DFT results

* monoclinic HfO2, substitutional copper impurity at the hafnium site (CuHf), charge -2, spin 1/2, about C1 symmetry, nucleus: Hf with 7 O at 1.99 to 2.27 Å, 3.73 Å from the atom with the most spin: HSE (remark: hardly checked against measurements for such a metal; the isotropic part lacks core polarization) Hf-177 isotropic HFCC 5.91 MHz, axial hyperfine constant b of hafnium-177 with A∥ = a + 2b 0.59 MHz